We ran hybrid DFT (HSE06) on neutral Ga on the In site (site 2 of 3) in In2GaPAs2 (P1) (cell size N_atoms = 36) and found that its theoretical width of the largest electronic gap close to E_F is 0.875 eV and its theoretical energy separation between the highest filled and lowest empty states is 0.875 eV. We ran LAK on the (11-20) surface of MgBe2P2 (P-3m1) (10.9 Å film) and found that its ionization potential is 4.96 eV. When the (1 0 0) surface plane of YNi2Zn4 (I4/mmm) (t_film = 9.5 Å) is calculated with DFT-LDA, the N(E) within ~0.2 eV of E_F is 0.558 states/eV per atom. When neutral interstitial H in ScTl2BiS4 (P2/m) (32-atom supercell, referenced to the pure elements) is calculated with GAM (remark: doubtful: it includes the strain energy of another functional's geometry), the E_f is 1.62 eV.